Crystal & Space group & Theory & Remark & net magnetic moment μ [μB per atom] \\
\hline
orthorhombic AgNd2KS4 & No. 63 & r2SCAN+rVV10 & 4f moments left out & 0.00 \\
rhombohedral Sc8CS4 & No. 166 & r²SCAN & - & 0.00 \\
ZrFeP & Pnma & r2SCAN+rVV10 & - & 0.00 \\
cubic Pd13Te3 & No. 227 & r²SCAN & - & 0.00 \\
orthorhombic Zn6Ir11B5 & No. 25 & r²SCAN & - & 0.00 \\
monoclinic ZrSc3O & No. 8 & GGA-PBEsol & - & 0.00 \\
Pb6Ta8O25 & C2 & HSE & - & 0.00 \\
tetragonal ZnCuAgGeTe4 & No. 82 & r²SCAN & - & 0.00 \\
rhombohedral ThY4N4 & No. 166 & r²SCAN & - & 0.00 \\
rhombohedral Cu3Ni5 & No. 166 & r²SCAN & - & 0.34 \\
Sc3BO6 & Cmc21 & HSE06+D3 & - & 0.00 \\
cubic PtAsS & No. 198 & r²SCAN & - & 0.00 \\